DFT results

- amorphous Si3N4, surface groups: 4.3 NH2/nm² + 4.3 NH/nm², GeCl4 adsorbed, 1.16 nm² supercell: optB88-vdW//r2SCAN+rVV10 (remark: not checked against measurements; includes a surface proton's move; one patch of a glass that a learned potential made; the slab has a lower form) molecular adsorption energy (negative if bound) -1.20 eV
- gaseous NF2Br⁺, doublet, cation of: bromodifluoroamine: ωB97X-D3(BJ) ω_harm (mode 1 of 6, numbered by increasing wavenumber) 325 cm⁻¹, ω_harm (mode 2 of 6, numbered by increasing wavenumber) 350 cm⁻¹, ω_harm (mode 3 of 6, numbered by increasing wavenumber) 459 cm⁻¹, ω_harm (mode 4 of 6, numbered by increasing wavenumber) 680 cm⁻¹, ω_harm (mode 5 of 6, numbered by increasing wavenumber) 1186 cm⁻¹, ω_harm (mode 6 of 6, numbered by increasing wavenumber) 1218 cm⁻¹
- diamond cubic elemental silicon in Fd-3m, cubic, defect pair of the N interstitial and a substitutional Sn dopant (N_{i}–Sn_{Si}), charge 0, spin 1/2, about Cs symmetry, nucleus: Sn with 4 Si at 2.55 to 2.64 Å, part of the defect, 3.22 Å from the atom with the most spin: HSE06 (remark: sensitive to the k-mesh) spin density integrated over the atom's Voronoi cell 0.035 electrons, spin-up minus spin-down s occupation in the atom's PAW sphere 0.012 electrons, l = 1 component of the spin population in the atom's PAW sphere -0.006 electrons, integrated d spin density inside the atomic PAW sphere 0.016 electrons, f component of the site's PAW-sphere spin magnetisation 0.001 electrons
- single Ru atom on free-standing ML 1H-WS2 with a pair of nearest-neighbour vacant S columns, at the saddle point for penetration through the sheet: r2SCAN+rVV10 vertical distance from the sheet midplane 0.34 Å, Bader charge of Ru -0.43 e, shortest ruthenium–tungsten distance 2.33 Å, sheet deformation energy 3.86 eV